Computed values

Crystal & Space group & System & Functional & Remark & Energy of formation [eV] \\
\hline
SrCa3Rh & P-1, #2 & neutral Rh monovacancy (V_{Rh}), vs. pure elements, 30 atoms/cell & PET-MAD-S 1.6 (machine-learned potential) & - & 1.33 \\
Ba4AgGe & C2/c, #15 & neutral Ba monovacancy (V_{Ba}) (site 1 of 2), vs. pure elements, 24 atoms/cell & PBEsol & - & 0.61 \\
Hf2Ti2Al3 & Cmmm, #65 & neutral Hf monovacancy (V_{Hf}), vs. pure elements, 28 atoms/cell & r2SCAN+SOC & doubtful: it includes the strain energy of another functional's geometry & 3.97 \\
MgLaCoAl2 & P4/mmm & neutral Al vacancy, 30-atom cell, from the pure elements & PBEsol & - & 2.85 \\
Pt3GaO8 & R-3m, #166 & neutral interstitial Ga (Ga_{i}), vs. pure elements, 24 atoms/cell & MACE-MPA-0 (machine-learned potential) & doubtful: it includes the strain energy of another functional's geometry & -1.60 \\
Ag2Al & P-62m, #189 & neutral Ag on the Al site (Ag_{Al}) (site 2 of 2), 27-atom host supercell, Al-rich regime & PET-OMAD-S (machine-learned potential) & - & 0.39 \\
Mg3Y3PtSi2 & P-62m, #189 & neutral interstitial Si (Si_{i}), vs. pure elements, 27 atoms/cell & SevenNet-l3i5 (machine-learned potential) & - & 1.46 \\
Y3ZnAl2 & P4/mmm & neutral O interstitial, 24-atom cell, from the pure elements & LDA & doubtful: it includes the strain energy of another functional's geometry & -5.64 \\
Cd4Hg3SeTe6 & P1, #1 & neutral Te monovacancy (V_{Te}) (site 3 of 6), vs. pure elements, 28 atoms/cell & N12 & doubtful: it includes the strain energy of another functional's geometry & 1.56 \\
Zr6NbMoC8 & C2/m, #12 & neutral Nb on the Zr site (Nb_{Zr}) (site 3 of 3), vs. pure elements, 48 atoms/cell & optB88-vdW & doubtful: it includes the strain energy of another functional's geometry & 0.78 \\
YPt2Ge2 & P4/nmm, #129 & neutral Pt monovacancy (V_{Pt}) (4-fold site), vs. pure elements, 30 atoms/cell & r2SCAN & doubtful: it includes the strain energy of another functional's geometry & 1.16 \\
Sn5S6Se4 & P3m1, #156 & neutral S on the Se site (S_{Se}) (site 2 of 4), vs. pure elements, 45 atoms/cell & LDA & doubtful: it includes the strain energy of another functional's geometry & -0.29 \\
Sc4CoPd2Zn & R-3m, #166 & neutral Sc monovacancy (V_{Sc}) (next to 1 Co, 4 Pd, 6 Sc and 3 Zn), vs. pure elements, 32 atoms/cell & HSE06 & doubtful: it includes the strain energy of another functional's geometry & 1.98 \\
CdHg2STe2 & C2, #5 & neutral Cd monovacancy (V_{Cd}), vs. pure elements, 24 atoms/cell & MACE-MPA-0+D3(BJ) (machine-learned potential) & - & 1.66 \\
Ir2Ni4In2C & P4/mmm, #123 & neutral In on the Ir site (In_{Ir}), vs. pure elements, 36 atoms/cell & r2SCAN & - & 1.48 \\
Ti2WTa2C5 & R-3m, #166 & neutral Ta monovacancy (V_{Ta}), vs. pure elements, 40 atoms/cell & HSE06 & doubtful: it includes the strain energy of another functional's geometry & 5.43 \\
LaRuCoB2 & I-4m2, #119 & neutral B on the Ru site (B_{Ru}), vs. pure elements, 25 atoms/cell & BLYP & doubtful: it includes the strain energy of another functional's geometry & 2.13 \\
HfZrFe4 & F-43m & neutral Hf vacancy, 24-atom cell, from the pure elements & r2SCAN & - & 3.50 \\
Na3Sr2CaSb2Bi & Amm2, #38 & neutral Sr on the Ca site (Sr_{Ca}), vs. pure elements, 36 atoms/cell & r2SCAN+rVV10 & doubtful: it includes the strain energy of another functional's geometry & -0.25 \\
La2CN3Cl & Cmmm, #65 & neutral interstitial C (C_{i}), vs. pure elements, 28 atoms/cell & PBEsol & - & 2.13 \\
Zn2HfO4 & Imma, #74 & neutral Zn monovacancy (V_{Zn}) (4-fold site), vs. pure elements, 28 atoms/cell & MACE-MPA-0 (machine-learned potential) & - & 4.80 \\
BaIr2BP & I4mm, #107 & neutral P monovacancy (V_{P}), vs. pure elements, 25 atoms/cell & PBEsol & - & 2.99 \\
Na2LiCoH6 & P-3m1, #164 & neutral Co on the Li site (Co_{Li}), vs. pure elements, 60 atoms/cell & PBEsol & - & 1.78 \\
CaSn2S4 & Ama2 & neutral S vacancy (3-fold site), 28-atom cell, from the pure elements & r2SCAN & - & 1.24 \\
TaNb4TiC3 & Cm, #8 & neutral Ta monovacancy (V_{Ta}), vs. pure elements, 36 atoms/cell & BEEF-vdW & doubtful: it includes the strain energy of another functional's geometry & 5.04 \\
MgHg3ZnTe5 & Cm, #8 & neutral Hg monovacancy (V_{Hg}) (site 1 of 3), vs. pure elements, 30 atoms/cell & r2SCAN+rVV10 & - & 1.49 \\
Mg3Y3PdAuCu & P3, #143 & neutral interstitial Y (Y_{i}), vs. pure elements, 27 atoms/cell & r2SCAN+SOC & doubtful: it includes the strain energy of another functional's geometry & 2.95 \\
Zr2AuC & P21/m, #11 & neutral Au monovacancy (V_{Au}), vs. pure elements, 32 atoms/cell & PET-MAD-S 1.6 (machine-learned potential) & - & 2.01 \\
Ba2PdAu3Ga4 & P-4m2, #115 & neutral Ga monovacancy (V_{Ga}) (site 1 of 3), vs. pure elements, 30 atoms/cell & PBEsol & - & 1.16 \\
MgCd4SeTe4 & Cm, #8 & neutral Kr at an interstitial site (Kr_{i}), vs. pure elements, 30 atoms/cell & PET-OMAD-S (machine-learned potential) & - & 2.53 \\
Ti4NiAgAl6 & Imm2 & neutral Al vacancy (site 2 of 6), 24-atom cell, from the pure elements & PBEsol & - & 2.23 \\
Ca2Zn2Bi3 & P-1, #2 & neutral Ca on the Zn site (Ca_{Zn}) (site 2 of 2), vs. pure elements, 28 atoms/cell & r2SCAN+rVV10 & - & -0.84 \\